Simulation summary

TaZrCGe (P6̄m2) / DFT-PBEsol / ρ(300 K): 41.2 micro-ohm cm